Calculated properties

Calculations on orthorhombic Y3RhPt2Zn2Sn in No. 38 with r²SCAN yield an elastic stiffness constant C44 of 38.6 GPa, an elastic stiffness constant C55 of 39.9 GPa and an elastic stiffness constant C66 of 52.5 GPa.
With r²SCAN, we obtain for AmB4O7 in Pmn21 a n(Am 6d) per atom summed over filled states of 0.7, a centre of gravity of the occupied Am 6d states with respect to the top of the valence band of -7.11 eV, a n(Am 5f) per atom summed over filled states of 7.0, a centre of gravity of the occupied Am 5f states with respect to the top of the valence band of -0.16 eV, a n(B 2p) per atom summed over filled states of 0.8 and a centre of gravity of the occupied B 2p states with respect to the top of the valence band of -10.04 eV.